[HSE06] AuHfN, thin (010)-oriented layer, about 10 Å thick (on the ordered crystal's own axes): DOS within ~0.2 eV of E_F = 0.265 states/eV per atom
[MS0] As2LaMg2 (P-3m1): DOS within ~0.2 eV of E_F = 0.350 states/eV per atom